| Crystal | Space group | Case | Functional | Remark | Result |
|---|---|---|---|---|---|
| ordered Hf1.5Zr0.5CN | #160 | neutral missing C atom (v(C)) (next to 6 Hf), 32 atoms per supercell | LDA | - | average DOS within approximately ±0.4 eV of the Fermi level 0.255 states/eV per atom |
| Ba2NiSbO6 | #225 | Sn substitutional on Sb (Sn(Sb)), 1/4 substitution | r²SCAN | - | average DOS within approximately ±0.4 eV of the Fermi level 0.188 states/eV per atom |
| TaMo5W3 | #44 | - | GGA-PBEsol | - | mean atomic volume 15.6 Å³/atom |
| Ir2CuAl4 (0001) | #166 | slab thickness = 13.3 Å | GGA-PBEsol | doubtful: the k-mesh, or the interpolation on it, may be too coarse | average DOS within approximately ±0.2 eV of the Fermi level 0.250 states/eV per atom |
| CsMnCrF6 | #149 | neutral Li interstitial (Li(i)), 27 atoms per supercell | LDA+U | - | total magnetization of the cell 25 Bohr magnetons; largest on-site spin moment 4.540 Bohr magnetons |
| Co2HfSi2 | I4/mmm | In substituting for Hf, 11.1% In | HSE06 | - | average DOS within approximately ±0.4 eV of the Fermi level 0.277 states/eV per atom |
| Pb2CdSe3 (10-10) | #164 | slab thickness = 3.6 Å | r²SCAN | - | surface formation energy 0.42 J m⁻² |
| ScNi4As2 | #136 | Y substitutional on Sc (Y(Sc)), 1/4 substitution | PET-MAD-S 1.6 (machine-learned potential) | - | substitution energy E_sub -0.27 eV |
| ordered Cd0.5Zn0.5Te (110) | #26 | slab thickness = 7.7 Å | PET-MAD-S 1.6+D3(BJ) (machine-learned potential) | - | surface formation energy 0.38 J m⁻² |
| LiLuS2 | #166 | N substitutional on S (N(S)), 1/14 substitution | GGA-PBEsol | - | substitution energy E_sub 3.11 eV |
| Sr2LaNbN4 | #31 | - | HSE06 | - | calculated maximum gap around the Fermi energy 2.730 eV; calculated energy separation between the highest filled and lowest empty states 2.730 eV |
| W4AlSe8 | #216 | - | r²SCAN | - | unit-cell parameter a 10.22 Å; density 8.662 g/cm³; mean nearest-neighbour distance 2.444 Å; closest atom–atom distance 2.403 Å |
| ScGeSe (100) | #129 | slab thickness = 11.0 Å | N12 | - | electron work function 4.07 eV |
| ordered Mg0.875Zn0.125O | #123 | neutral missing O atom (v(O)) (site 1 of 4), 32 atoms per supercell, pure elements as reference | r²SCAN | - | E_form 6.59 eV |
| ordered Ta0.5Nb0.5WCo6 | #42 | - | MACE-MPA-0 (machine-learned potential) | - | mean atomic volume 12.0 Å³/atom |
| ZrNiGe (10-10) | #186 | slab thickness = 7.1 Å | r²SCAN | - | mean nearest-neighbour distance 2.487 Å; film thickness (nucleus to nucleus) 5.868 Å; closest atom–atom distance 2.402 Å |